{"compound": "B–F bond rupture in [B(OH)3-F]⁻ on reaction with OH⁻ under aqueous conditions", "system": "dissociative mechanism, 3 additional explicit waters, etchant concentration 1 mol/L", "method": "ωB97M-V/SMD//B3LYP-D4", "remark": "this method missed its lab check; the change with temperature is unreliable; continuum solvation is poor at so high a charge", "Gibbs free energy barrier at 80 °C (largest rise from the reactants or any preceding minimum) [kJ mol⁻¹]": 70.1, "decadic logarithm of the Eyring–Polanyi rate per bond in s⁻¹ at 80 °C with etchant at 1 mol dm⁻³": 2.5}
{"compound": "the transition state of the gas-phase ligand exchange Rh(cod)Cp + Al(CH3)3 → Rh(CH3)(cod) + Al(CH3)2Cp", "system": "singlet path, step 1 of 2; cod: 1,5-cyclooctadiene", "method": "ωB97X-D3(BJ)", "absolute value of the imaginary frequency [1/cm]": 120, "Hirshfeld group charge Q of the atoms originating from the first reactant [e]": 0.26}